Calculated properties

Substitutional Sn on the Hf site paired with the N interstitial (Sn(Hf)–N(i)) in baddeleyite-type hafnium(IV) oxide (charge 0, spin 1/2, about C1 symmetry, nucleus: Hf with 6 O at 2.03 to 2.23 Å and 1 N at 2.41 Å, 2.41 Å from the atom with the most spin) was studied in r2SCAN on HSE06 geometries (remark: the isotropic part lacks core polarization), where its isotropic ¹⁷⁷Hf hyperfine coupling a equals 39.2 MHz and its axial ¹⁷⁷Hf hyperfine coupling b (A∥ = a + 2b) equals 5.33 MHz.